Crystal	Case	Functional	Remark	Log10 of the net rate per site in s⁻¹, ignoring competing reactions (150 °C)	Log10 of the net rate per site in s⁻¹, ignoring competing reactions (250 °C)	Log10 of the net rate per site in s⁻¹, ignoring competing reactions (350 °C)	Log10 of the net rate per site in s⁻¹, ignoring competing reactions (450 °C)
methylated a-SiO2 slab modeling SiOCH, bearing 2.8 Si-CH3 groups and 1.4 OH groups per nm²	reaction O-H* + Ru(PhEt)(Et-chd) → O-Ru(Et-chd)(PhEt·H)* (Ru(PhEt)(Et-chd) = (1-ethyl-1,4-cyclohexadiene)(ethylbenzene)ruthenium), surface cell area 1.45 nm², p = 10 Pa	transition-state theory on ωB97M-V//r2SCAN+rVV10	r2SCAN+rVV10 missed its lab check on sticking probabilities; a lower path may exist; one patch of a glass that a learned potential made; the product can fall back, so it assumes a further step that takes 1 s; the slab may have a lower form; with estimated vibrations	-12.1	-12.8	-13.3	-13.7